Calculated properties

Task: estimate the PBEsol result for cubic magnesium nickel sulfide (MgNi$_3$S$_4$) (space group P$\bar{4}$3m) (remark: without LO-TO splitting).
Answer: top zone-centre optical mode 459 cm^-1

Q: What does r2SCAN give for Al7As6Sb (space group R3m)?
A: The computed lowest direct bandgap is 1.337 eV.